First-principles data

At the HISS level, a neutral O vacancy (next to 1 Mo and 1 V) in tetragonal Mo2NbVO10 (#99) (28-atom cell) shows a total spin moment per cell of 4 μB and a largest atomic spin magnetic moment of 1.504 μB.
At the DFT (PBEsol) level, B incorporated on the C sublattice in monoclinic LiCO2 (#14) (1 in 8) shows a total spin moment per cell of 1 μB and a largest atomic spin magnetic moment of 0.125 μB.